Computed values

crystal, symmetry, method, remark, mixing energy relative to SrCd2N2 and BaCd2N2 in the P-3m1 structure [meV per atom]
Ba2Cd6N6Sr, P-31m, hybrid DFT (HSE06), doubtful: it includes the strain energy of another functional's geometry, 7.496